- BeGeAsP in Cc: strained cells' levels (r²SCAN, without spin-orbit coupling) deformation potential constant for holes 2.2 eV
- Na4ZnP2 in R-3m: strained cells' levels (r²SCAN, without spin-orbit coupling) deformation potential constant for holes 1.4 eV
- Sr3(BO3)As in P63/mmc, temperature: 900, bands: hse06, carriers: holes, doping: 19: strained cells' levels (r²SCAN, without spin-orbit coupling) deformation potential constant for holes 2.6 eV
- Ga4GeAs2Se in I-42m: strained cells' levels (r²SCAN, without spin-orbit coupling) deformation potential constant for holes 1.7 eV
- strontium gallium nitride SrGa2N2 in R-3m: strained cells' levels (r²SCAN, without spin-orbit coupling) deformation potential constant for holes 2.1 eV
- ordered Mg0.4Cd0.2Zn0.4Te in I-4m2: strained cells' levels (r²SCAN, without spin-orbit coupling) deformation potential constant for holes 2.3 eV
- CdGaSbTe in R3m: strained cells' levels (r²SCAN, without spin-orbit coupling) deformation potential constant for holes 2.1 eV
- LaGaSe2 in R-3m, temperature: 600, bands: hse06, carriers: holes, doping: 19: strained cells' levels (r²SCAN, without spin-orbit coupling) deformation potential constant for holes 2.9 eV
- MgSb4Te7 in P-3m1: strained cells' levels (r²SCAN, without spin-orbit coupling) deformation potential constant for holes 5.8 eV
- MgAl2SiN4 in I-42m: strained cells' levels (r²SCAN, without spin-orbit coupling) deformation potential constant for holes 3.6 eV
- Mg2SeS in P-4m2: strained cells' levels (r²SCAN, without spin-orbit coupling) deformation potential constant for holes 3.4 eV
- CdInSbTe in Pca21, temperature: 600, bands: hse06, carriers: holes, doping: 19: strained cells' levels (r²SCAN, without spin-orbit coupling) deformation potential constant for holes 1.9 eV